When LaRhGa4 (space group Cmcm) is calculated with DFT (r2SCAN), the computed band gap is 0.0 eV.